β-PbF2(111), reaction Pb* + F* + Zn(C2H5)2(g) → Pb(C2H5)* + ZnF(C2H5)(g) at a top Pb atom (originally bonded to 7 F), 1.35 nm² cell by RPBE//r2SCAN+rVV10 (remark: not checked against measurements; may include a rearrangement of the surface) => reaction energy of the ligand's uptake 2.98 eV
adsorbed Mo(C6H6)2 on Mo(321) with preadsorbed O at 10.8 atoms/nm², periodic surface cell of 1.67 square nanometres by RPBE//rev-vdW-DF2 (remark: the same calculation in rev-vdW-DF2 missed its lab check on clean surfaces; includes a transfer of charge that depends on the cell, and is probably overstated; an adsorbed state may be short-lived; it may split as it lands) => E_ads (negative if bound) -0.38 eV
α-cristobalite SiO2(101) with 4.9 single silanols per nm², etch step (*O)3SiF + HF(g) → (*O)2SiF2 + *OH (HF breaking the Si-O back bond; biaxially strained by +2%), 1.70 nm² cell by HSE06-D3(BJ)//r2SCAN+rVV10 with a ωB97M-V cluster correction (remark: not checked against measurements) => binding energy of the reactant to the surface (negative if bound) -0.71 eV, E_rxn (product minus isolated reactants) -0.07 eV
zinc blende cadmium(II) telluride (space group F-43m), Te_i defect, total magnetic moment 0 μB for q = +2 and 1 μB for q = +1 by r2SCAN (remark: the same atoms are lower as another defect; one charge would lose its carrier to a band; this method missed its lab check) => E(2+/+) - E_VBM -0.15 eV, E_CBM - E(2+/+) 1.32 eV
reaction Ru(acac)3* → Ru(acac)2* + acac* on Al-terminated RuAl(100) precovered with 1.9 CH3CH(CH2)CH3 per nm², 1.61 nm² cell, acac: acetylacetonate by harmonic transition-state theory on RPBE//rev-vdW-DF2 (remark: a lower path may have been missed; any barrier to entering the layer is left out; no saddle, and the path may rise further; may be too fast, as any rise to the separated fragments isn't counted) => log10 of the reactive uptake coefficient at 300 °C, excluding site blocking by the layer -14.0
polar orthorhombic (Pca21) HfO2 with Ba on 3.12% of the cation sites and Nb on 6.25% of the cation sites, stress-free, one quasi-random Hf29Nb2BaO64 cell, lowest unconstrained path found for polarization reversal in 32 formula units by PBEsol (remark: not checked against measurements; the saddle is unconfirmed) => polarisation switching barrier 50.8 meV per formula unit
niobium monophosphide (space group I41md), freestanding 0.66-nm-thick (112)-oriented thin film, asymmetric slab of 6 atomic layers, ordered N adlayer of 3.4 atoms/nm² on the Nb-terminated top surface, T = 300 K, transport along [1-10] by PBEsol + non-self-consistent spin-orbit coupling on rescaled r2SCAN geometries (remark: not checked against measurements; functionals differ widely on its moments; very sensitive to the Fermi level) => width-normalised Sharvin conductance GSh/W 2.10 G₀/nm, ballistic conductance per unit cross-sectional area 0.249 ×10¹⁵ S/m², ballistic conductance per unit area relative to bulk 3.86, CRTA conductivity divided by the bulk value at identical τ 1.44, fraction of the adsorbate-free film's ballistic conductance along the same lattice direction 0.458
amorphous InGaZnO_x (In/Ga/Zn molar ratio 5/1/3), In atom (with a share of the trapped electrons; neighbours O at 2.16, 2.29, 2.31, 2.32 and 2.43 Å; nearest metal In at 2.92 Å; 1.91 Å from the defect) at an O vacancy holding one H (charge -1; as H on metal; the missing O was bonded to 4 In; nearest metals In at 1.8 Å, In at 1.9 Å, In at 2.1 Å, In at 2.8 Å and Ga at 3.7 Å) by r2SCAN (remark: a learned potential made the glass; it may ionize in a larger cell; metals trap two of the electrons, and in HSE06 such forms are almost never as stable as charge +1) => excess s-electron population in the atomic sphere over that of the same atom in the absence of the defect 0.12
AlSb (F-43m) with Ge on 3.12% of the Sb sites (5.4×10²⁰ cm⁻³), periodic array of neutral dopants, at the undoped r2SCAN+rVV10 lattice, no spin-orbit coupling by LAK on r2SCAN geometries (remark: the same calculation in HSE06 missed its lab check) => calculated band gap change of the undoped host at the same hole concentration in a jellium background 0.014 eV, hole effective mass from the plasma frequency (undoped host in jellium, same p) 0.422 m₀, unscreened plasma energy of the undoped host at the same hole concentration with a jellium background 1.32 eV
amorphous La2Hf2O7 with one added Ni atom, defect charge +1, EF at mid-gap, mean over cells (lowest-energy site in each) by r2SCAN (remark: not checked against measurements; a learned potential made the glass) => E_sol (ref. bulk Ni) 1.02 eV, solution energy relative to an isolated Ni atom -3.57 eV
monoclinic (P21/c) Hf0.5Zr0.5O2 with La on 9.38% of the cation sites and P on 9.38% of the cation sites, stress-free, one quasi-random Hf13Zr13La3P3O64 cell by HSE06 (remark: not checked against measurements) => smallest pseudocubic lattice constant 5.167 Å, bpc (apc ≤ bpc ≤ cpc) 5.187 Å, longest edge of the pseudocubic cell 5.474 Å
single P adatom on one-layer WS2 by r2SCAN+rVV10 (remark: not checked against measurements) => energy change on adsorbing an isolated atom on the surface (negative if bound) -0.569 eV
cubic BN (F-43m) with C on 6.25% of the B sites (5.3×10²¹ cm⁻³), periodic array of neutral dopants, at the undoped r2SCAN lattice, site symmetry 3m, no spin-orbit coupling by HSE06 on r2SCAN geometries (remark: not checked against measurements; the valence band edge is ill-defined) => calculated majority-channel C p gap-level centroid, E − E_VBM 3.61 eV, calculated bottom of the majority-spin C p level in the gap above the valence band edge 3.43 eV, calculated upper edge of the majority-spin carbon p level in the band gap above the valence-band maximum 3.69 eV, electron occupancy of the spin-up (majority) C p level in the gap 100 %, C-projected weight of the majority-spin C p level within the bandgap 46 %
prereactive complex in the gas-phase abstraction reaction of O atoms with Ta(CH3)3Cl2 forming Ta(CH2)(CH3)2Cl2 and OH, on the triplet surface by ωB97X-D3(BJ) => S − ΣS(free reactants) at 298 K, 1 bar -78.8 J/(mol K), Ta···O separation in the additional bonding contact between the reactants 1.70 Å, Ta–O Mayer BO (additional inter-reactant bond) 2.24, q_Hirshfeld (first reactant fragment) 0.37 e, Nα − Nβ on the first reactant fragment 1.96
the gas-phase ligand exchange TiH(N(CH3)2)2Cl + SiH4 → TiH2(N(CH3)2)2 + SiH3Cl by ωB97X-D3(BJ) => r(Ti–H) for the bond formed in the first product 1.72 Å, Mayer bond order (MBO) of the newly formed Ti–H bond in the first product 0.94, Hirshfeld charge of Ti in the first product 0.42 e, interatomic distance R(Si-Cl) of the newly created bond in the second product 2.05 Å, Mayer's bond order for the new silicon-chlorine bond in the second-listed product 1.13, Hirshfeld (stockholder) charge on the second product's Si atom 0.34 e
heavily doped ZnTe (F-43m) with 3.12% substitution of Zn by Al ([Al] = 5.6×10²⁰ cm⁻³), regular array of uncharged dopant atoms, r2SCAN+rVV10-optimized cell of the undoped host, spin-orbit effects omitted by LAK on r2SCAN geometries (remark: not checked against measurements; the sampled k-points may miss some valleys) => εF − εc 0.496 eV
alpha-gallium(III) nitride, Mg_Ga-B_Ga complex, charge 0, C1 symmetry, local vibrational mode: the 2nd highest of 9 by r2SCAN => proportion of the vibrational mode's kinetic energy localised on the boron of the defect 0.60, fraction of the mode's kinetic energy on one N atom 1.53 Å from the defect B atom 0.23, fraction of the mode's kinetic energy on one N atom 1.49 Å from the defect B atom 0.05, fraction of the mode's kinetic energy on one N atom 1.55 Å from the defect B atom 0.04, angle of the mode eigenvector to the crystallographic c axis at the defect's boron atom 31 deg
clean GaAs(110), Cl atom (bonded to Ga of the surface) of the adsorbed product of the step TiCl4 → TiCl3* + Cl*, 0.74 nm⁻² coverage by PBEsol ΔSCF on r2SCAN+rVV10 geometries (remark: not checked against measurements; the product may have lower forms) => ΔBE(Cl 2p3/2) vs. Cl bonded to Ti in TiCl4(g) -3.15 eV
amorphous indium gallium oxide with an atomic In:Ga ratio of 2:1, metal atom (of those within 4 Å) whose 1s level changes most at an O vacancy (charge +2) by r2SCAN ΔSCF (remark: not checked against measurements; a learned potential made the glass; some sites aren't minima in HSE06; some sites include a lasting rearrangement of the glass) => dispersion (1 s.d.) of gallium 2p core-level shifts among the 14 such sites occupied by gallium 0.26 eV
O_i near the a-HfO2/a-InGaZnO4 interface, a-InGaZnO4, distance to interface 1: 1.6 Å, bonded neighbors at q = 0: 1 In, 1 O, 1 Zn, at q = -2: 1 Hf, 1 In, 1 Zn by HISS (remark: one site in one model; shallow levels aren't counted; includes a wider rearrangement of the stack) => stable charge state at the VBM of amorphous InGaZnO4 0.00 e, defect charge state with the Fermi level at the conduction band edge of amorphous InGaZnO4 -2 e
reaction Cu(hfac)2(g) + 3 Al(C2H5)3(g) → CuAl(s) + 2 Al(C2H5)2(hfac)(g) + 5 C2H4(g) + 5/2 H2(g), hfac: hexafluoroacetylacetonate by optB88-vdW//rev-vdW-DF2 (remark: this method missed its lab check, putting depositions too far uphill) => ΔEel for the reaction -1.03 eV, reaction free energy at 200 °C with each gas at 1 bar -4.85 eV, reaction free energy at 300 °C with each gas at 1 bar -5.51 eV, reaction free energy at 400 °C with each gas at 1 bar -6.17 eV
the aqueous cleavage of the Zr-O bond of Zr(OH)3-OZr(OH)3 (a cluster model of ZrO2) by H3PO4, 2 further explicit waters, etchant at 1 mol/L, a path on which the metal first binds the new group by ωB97M-V/C-PCM//B3LYP-D4 (remark: this method missed its lab check; another path, with a much lower barrier, may be taken instead; the metal has fewer neighbors than in many solids, so may react far more easily than its film; the metal may hold too few waters; ωB97M-V's barriers on metals are below measured ones; forms with a further bridge, which can be much lower, were left out) => ΔG‡ at 25 °C (maximum rise in G from the reactants or any prior minimum) 70.9 kJ/mol, log10 of the pseudo-first-order Eyring rate constant per bond in s⁻¹ at 25 °C and 1 mol/L etchant 0.4
In-Lu co-doped h-BN-like AlN (8.33% In, 8.33% Lu of cation sites), constrained to be planar, relaxed lattice parameters and positions (zero stress), one Al40In4Lu4N48 SQS, no configurational averaging by LDA (remark: not checked against measurements) => a-axis lattice parameter 3.358 Å, unit-cell edge c 4.261 Å
C (space group Fd-3m), Sn on C's site next to a vacancy of C, charge +1, spin 1/2, about C2h symmetry, nucleus: Sn with 6 C at 2.09 to 2.10 Å, part of the defect, 2.09 Å from the atom with the most spin by DD-PBE0 on HSE06 geometries => ∫(ρ↑ − ρ↓) dV over the atom's Voronoi cell 0.003 electrons
monoclinic zirconium oxide (space group P21/c), Ta_Zr-Hf_Zr complex, charge +1, atom: Hf with 7 O at 2.05 to 2.29 Å, part of the defect by HSE06 ΔSCF on r2SCAN geometries (remark: such values missed their lab check, which had only other elements; the frozen core may make Hf's shifts 10 to 20% too large) => Hf 4f binding energy minus that of hafnium substituting for zirconium in charge state 0 0.24 eV
amorphous indium gallium oxide with an atomic In:Ga ratio of 1:2, O atom (neighbours Ga at 1.81 Å (which has 4 O), Ga at 1.90 Å (5 O), In at 2.08 Å (5 O)), quenched structure 8, no defects by LAK ΔSCF on r2SCAN geometries (remark: not checked against measurements; a learned potential made the glass) => O 1s core-level binding energy shift relative to the O average in the defect-free film -0.19 eV
Al(111) clean surface, reaction TiCl3* → TiCl2* + Cl* (further dissociation; following TiCl4 → TiCl3* + Cl*; the grafted Ti is bonded to three Al of the surface), 1.10 nm² simulation cell by transition-state theory on RPBE//r2SCAN+rVV10 (remark: not checked against measurements; a lower path may exist) => log10 k (s⁻¹) for barrier crossing from the initial state of the path, 100 °C 6.2, log10 k (s⁻¹) for barrier crossing from the initial state of the path, 200 °C 7.6, log10 k (s⁻¹) for barrier crossing from the initial state of the path, 300 °C 8.4, log10 k (s⁻¹) for barrier crossing from the initial state of the path, 400 °C 9.1
heavily doped InAs (F-43m) with 3.12% substitution of In by Hf ([Hf] = 5.6×10²⁰ cm⁻³), regular array of uncharged dopant atoms, r2SCAN+rVV10-optimized cell of the undoped host, spin-orbit effects omitted by r2SCAN (remark: the same calculation in HSE06 missed its lab check; dopant states pin the Fermi level, so the carrier count is an estimate) => rigid-band blue shift of the absorption edge of the undoped host at the same electron density 1.320 eV, Drude effective mass of the dopant-free host with as many conduction electrons, modelled with rigid bands 0.232 m₀, bare plasma frequency ωp of the pristine host under rigid-band n-type doping to the same carrier density 1.42 eV
gold (space group Fm-3m), B_i diffusion, exposed to B2H6 and H2 at 1 bar each, extrapolated from infinite dilution, ignoring compound formation by r2SCAN+rVV10 + harmonic transition-state theory on rescaled r2SCAN geometries and vibrations (remark: the same calculation in r2SCAN missed its lab check on diffusivities) => base-10 logarithm of the permeability in atoms per meter per second at 100 °C -3.9, base-10 logarithm of the permeability in atoms per meter per second at 400 °C 10.3, base-10 logarithm of the permeability in atoms per meter per second at 800 °C 17.0
β-Si3N4(0001) surface terminated with 6.0 NH2 and 6.0 NH per nm², band of the N-H stretch of hydrogen-bonded NH2 bonded to Hf and Si (one mode per cell) at the reacting site before the step N-HfCl(NH2)2* + NH3 → N-Hf(NH2)3* + HCl (earlier: HfCl4 binds at N-H and loses Cl as HCl, then NH3 replaces the grafted group's Cl with NH2, releasing HCl (twice)), slab model with a cell area of 1.5 nm² by rev-vdW-DF2 (remark: such values missed their lab check in r2SCAN+rVV10) => harmonic vibrational frequency 3049 cm^-1
clean (0001) face of Al2O3 in the alpha phase, surface O atom (bonded to H and 3 Al; 0.1 Å below the adsorbate-free surface's top heavy atom) beside the adsorbed product of the step H2 → H* + H* (H2 dissociates at a bond to H), 0.73 nm⁻² coverage by PBEsol ΔSCF on r2SCAN+rVV10 geometries (remark: the product may have lower forms) => O 1s core ionization energy (relative to the vacuum level of the surface with no adsorbate, calibrated using one experimental peak) 537.83 eV, XPS chemical shift of O 1s from the substrate component 2.37 eV
initially bare Rh(111), after adsorbing 1.3 I per nm², removal of one surface atom as Rh(g), 0.75 nm² cell by r2SCAN+rVV10 (remark: not checked against measurements; an upper bound; its electronic state is in doubt; r2SCAN+rVV10's magnetism here may be an artefact) => E_removal (easiest site found, any ligands from the surface) 6.98 eV